Simulation summary

Within ωB97M-V/SMD//B3LYP-D4, the aqueous cleavage of the Si-O bond of Si(C6H5)(OH)2-OSiH3 (a cluster model of a low-k film or a silane's monolayer) by water (helped by H3PO4) (3 further explicit waters, etchant at 1 mol/L, associative path) (remark: this method missed its lab check; the change with temperature is unreliable) is found to have a Gibbs energy of activation at 80 °C taken as the largest increase from the reactants or any preceding minimum of 100.9 kJ/mol, a common logarithm of the transition-state theory (TST) rate per bond per second in 1 molar etchant at 80 °C of -2.1, a Gibbs energy of activation at 160 °C taken as the largest increase from the reactants or any preceding minimum of 120.1 kJ/mol and a common logarithm of the transition-state theory (TST) rate per bond per second in 1 molar etchant at 160 °C of -1.5.